Simulation summary

[DFT (PBEsol)] YK2O6I (Fm-3m, #225) (remark: doubtful): hole conductivity effective mass (directional harmonic mean) = 1.747 m0
[DFT (PBEsol)] Fe2Co2Pd, (101) film, about 11 Å thick (on the ordered crystal's own axes): E_vac − E_F = 4.44 eV
[DFT (PBEsol)] RhNb (Pmma, #51), Co atom occupying a Rh lattice site (Co_Rh) (site 2 of 2), 1 out of 12: mean density of states in a window of roughly ±0.4 eV centred on E_F = 0.903 states/eV per atom
[DFT (PBEsol)] Ru2CoNiAl4 (I4/mmm), (100) surface, 10.4 Å film: E_vac − E_F = 4.87 eV
[vdW-DF3-opt1] ZrRh5Al4 (P4/mmm), (101) surface, 8.7 Å film: calculated bandgap = 0.00 eV
[mBEEF] LaMnF5 (C2/c) (remark: not the ground state): calculated max. energy gap near E_F = 3.104 eV, calculated E_gap (HOMO-LUMO) = 3.104 eV
[PET-OMat-S (machine-learned potential)] RuSr3C4 (C2/m, #12), (010) surface, d_slab = 5.6 Å: surface energy σ = 0.83 J/m^2
[DFT (r2SCAN)] Cr4V3 (R3m, #160), (11-20) surface, d_slab = 4.0 Å: surface energy σ = 3.20 J/m^2
[HISS+SOC] TaHfVC3 (I4mm, #107), (100) surface, d_slab = 6.3 Å (remark: doubtful: it includes the strain energy of another functional's geometry): surface energy σ = 3.43 J/m^2
[DFT (r2SCAN)] TiV3O8 (Pm), Cr substituting for V (site 1 of 3), 1 in 6 (remark: doubtful): substitutional energy = 1.48 eV
[DFT (PBEsol)] HfZr3Cr2Mn6 (R3m): average volume per atom = 14.0 Å^3/atom
[hybrid DFT (HSE06)] Sn2Au2Sr3 (C2/m, #12), (001) surface, d_slab = 7.6 Å (remark: doubtful: it includes the strain energy of another functional's geometry): surface energy σ = 0.72 J/m^2
[hybrid DFT (HSE06)] Zr3PbO8 (I-42m), neutral Zr vacancy (4-fold site), 24-atom cell: calculated max. energy gap near E_F = 2.227 eV, calculated E_gap (HOMO-LUMO) = 2.227 eV, total magnetization of the cell = 4 μ_B, largest local spin magnetic moment μ_spin = 0.846 μ_B
[r²SCAN+SOC] YLa4Se5 (I4/m, #87): calculated bandgap = 0.00 eV
[DFT (r2SCAN)] hexagonal BiK3 (P63/mmc, #194), Te atom occupying a Bi lattice site (Te_Bi), 1 out of 6: lattice constant a = 6.181 angstrom, lattice constant c = 11.04 angstrom, mean dopant-site bond length (CN = 11) = 3.889 angstrom, relative change in volume per atom = 1.043 %
[RS-DDH] ordered Cs1.5Na1.5As (R-3m, #166), Sb atom occupying an As lattice site (Sb_As), 1 out of 8: calculated max. energy gap near E_F = 1.020 eV, calculated E_gap (HOMO-LUMO) = 1.020 eV
[MS0] Li2RaGeTe3Se (Cm) (remark: doubtful: it includes the strain energy of another functional's geometry): formation energy = -1.00 eV/atom
[DFT (LDA)] InSnS2Br (P21/m, #11), 2D form, 1 monolayer (remark: doubtful: it includes the strain energy of another functional's geometry): formation energy = -0.63 eV/atom
[DFT (r2SCAN)] Zn2HgS3 (R3, #146), Te atom occupying a S lattice site (Te_S) (site 2 of 4), 1 out of 24: substitutional energy = 0.79 eV
[DFT (LDA)] BaSi4O9 (P-6c2, #188), Ir atom occupying a Si lattice site (Ir_Si) (4-fold site), 1 out of 8: total magnetization of the cell = 1 μ_B, largest local spin magnetic moment μ_spin = 0.326 μ_B
[DFT (LDA)] AlIn2Sc5 (I4/mmm, #139), (100) surface, d_slab = 8.9 Å: E_vac − E_F = 3.10 eV
[DFT (PBEsol)] AlGa2AsSb2 (Pm, #6), neutral Al vacancy (V_Al) (next to 1 As and 3 Sb), supercell size: 24 atoms, reference: pure elements (remark: doubtful): formation enthalpy = 2.03 eV
[hybrid DFT (HSE06)] ScAlNa2TeSe3 (C2/m, #12): calculated bandgap = 1.35 eV
[hybrid DFT (HSE06)] V3B4 (Immm, #71), (010) surface, d_slab = 7.5 Å: mean density of states in a window of roughly ±0.2 eV centred on E_F = 0.358 states/eV per atom
[DFT (PBEsol)] CsRbTlBi, (010) film, about 9 Å thick (on the ordered crystal's own axes), with K for the outermost Rb: E_vac − E_F = 2.18 eV
[DFT (r2SCAN)] Ag4Au5 (I4/mmm, #139), (100) surface, d_slab = 8.6 Å (remark: doubtful): E_vac − E_F = 4.64 eV
[DFT (PBEsol)] ordered Cd0.8Hg0.2S0.4Se0.6 (R3m, #160), (11-20) surface, d_slab = 6.4 Å: calculated minimum direct band gap = 1.355 eV
[r²SCAN+rVV10] ordered MoS0.5SeTe0.5 (Cm, #8), 2D form, 1 monolayer: calculated bandgap = 1.54 eV
[BLYP] NaCl-type InP, N atom occupying a P lattice site (N_P), 1 out of 16: mean density of states in a window of roughly ±0.4 eV centred on E_F = 0.449 states/eV per atom
[DFT (PBEsol)] CoMgAs (Pnma, #62), (010) surface, d_slab = 3.9 Å: surface energy σ = 1.18 J/m^2
[DFT (r2SCAN)] IrCu7 (Fm-3m), Ag substituting for Cu (next to 10 Cu and 2 Ir), 1 in 28: lattice constant a = 7.286 angstrom, mean dopant-site bond length (CN = 12) = 2.633 angstrom, relative change in volume per atom = 1.547 %
[DFT (PBEsol)] Hf4SiN3 (P63/mmc, #194), neutral Hf vacancy (V_Hf) (6-fold site), supercell size: 48 atoms, reference: pure elements (remark: doubtful): formation enthalpy = 2.39 eV